Calculated properties

Compound & Space group & System & Theory & Remark & Result & measured \\
\hline
WMoSi4 & Cmmm & neutral Mo vacancy, 36-atom cell & DFT-PBEsol & - & density of states within about 0.4 eV of the Fermi level 0.135 states/eV per atom & - \\
Sn2GeSTe2 & P3m1 & - & MACE-MPA-0 (machine-learned potential) & - & shear modulus (Hill average) 10.53 GPa; Young's modulus (Hill average) 27.63 GPa; elastic constant C11 59.05 GPa; elastic constant C12 21.90 GPa; elastic constant C13 19.92 GPa; elastic constant C33 20.07 GPa & - \\
NaLiSbNbO6 & R3, No. 146 & point defect Ti(Sb), 1/4 substitution & DFT (r2SCAN) & - & net spin moment of the cell 1 μB; largest spin moment on one atom 0.083 μB & - \\
In5AlN6 & R3 & neutral Cu interstitial, 24-atom cell, from the pure elements & DFT-PBEsol & - & formation energy 3.04 eV & - \\
CoMnP & Pnma, No. 62 & (0 1 0) facet, slab thickness = 3.4 Å & DFT-PBEsol & - & density of states within about 0.2 eV of the Fermi level 0.856 states/eV per atom; spin polarisation near the Fermi level -15.50 %; largest spin moment on one atom 2.966 μB & - \\
ordered Ge2.5Si0.5N4 & I-4, No. 82 & neutral point defect Si(Ge) (site 1 of 2), supercell size: 28 atoms, reference: pure elements & DFT (LDA) & - & formation energy -2.39 eV & - \\
NbTa3Li2Na2O12 & R3, No. 146 & - & MACE-MPA-0 (machine-learned potential) & doubtful: the cell and its end members may not have kept one structure & energy of mixing from NaLiNb2O6 and NaLiTa2O6 in the R3 structure -1.481 meV/atom & - \\
W5Mo & Cmmm, No. 65 & (0 1 0) facet, slab thickness = 6.7 Å & MACE-MPA-0 (machine-learned potential) & - & surface energy 3.20 J/m2 & - \\
In & - & (001) film, around 11 angstroms thick, outermost indium swapped out for tin & DFT-PBE & - & work function 4.07 eV & - \\
PdPtTe2S2 & Pm, No. 6 & point defect Cl(Te) (3-fold site), 1/8 substitution & PET-OMat-S (machine-learned potential) & doubtful: it includes the strain energy of another functional's geometry & substitution energy -0.19 eV & - \\
dhcp Al & P63/mmc, No. 194 & (0001) facet, slab thickness = 16.4 Å & WC & doubtful: it includes the strain energy of another functional's geometry & surface energy 0.96 J/m2 & Al (Fm-3m): mean surface energy 1.14 J/m² (at 23-32% of melting temperature, possibly oxidized surface, void annealing) \\
zinc-blende InP & F-43m & (110) surface, 16.8 Å film & optB86b-vdW & - & electron affinity 4.48 eV & electron affinity 4.38 eV (single crystal, (110) face, photoelectric threshold minus gap) \\
ordered Hf0.5Zr0.5N & P-6m2, No. 187 & - & DFT-PBEsol & without LO-TO splitting & highest zone-center phonon 656 cm-1 & - \\
HfSSe & C2/m, No. 12 & - & HSE06@PBE & - & theoretical band gap 1.18 eV & - \\
SnGeO2 & P4/nmm & neutral Ge-on-Sn antisite, under -0.75% of biaxial strain in the (001) plane, 32-atom cell & r2SCAN+rVV10 & - & theoretical widest gap near the Fermi level 1.015 eV; theoretical gap between filled and empty levels 1.015 eV & - \\
Tl2O & - & sheet & DFT (r2SCAN) & - & ionization potential 5.01 eV & - \\